Crystal, Case, Theory, Result
"earliest intermediate in the H₂O₂ oxidation, in water, of the Ga-P linkage of the GaP cluster model GaCl₂(H₂O)-PH₂", "3 further explicit waters, etchant at 1 mol/L, multistep oxidation; at this point: with the bond whole and no new group other than water on the metal", B3LYP-D4/C-PCM, Ga–P distance to the leaving group 2.631 Å
TS3 structure on the Ga–P cleavage pathway of Ga(OH)₂(H₂O)-PH₂ (a molecular model of GaP) reacting with H₃PO₄ in water, "6 further explicit waters, etchant at 1 mol/L, a path on which the metal first binds the new group; at this point: Ga-P breaks", B3LYP-D4/C-PCM, Ga–P distance to the leaving group 3.073 Å; imaginary frequency magnitude 67 cm-1
the first intermediate in the aqueous cleavage of the Ga-P bond of Ga(OH)2(H2O)-PH2 (a cluster model of GaP) by HF, "4 further explicit waters, etchant at 1 mol/L, a path on which the metal first binds the new group; at this point: with the bond whole and no new group other than water on the metal", B3LYP-D4/C-PCM, Ga–P distance to the leaving group 2.735 Å
first transition state in the aqueous oxidation of the Ga-P bond of Ga(OH)₂(H₂O)-PH₂ (a cluster model of GaP) by H₂O₂, "3 further explicit waters, etchant at 1 mol/L, multistep oxidation; at this point: Ga-O forms and 2 H transfers", B3LYP-D4/C-PCM, Ga–P distance to the leaving group 2.339 Å; imaginary frequency magnitude 1074 cm-1; forming Ga–O bond distance 2.135 Å; attack angle relative to the bond to the leaving group 94 °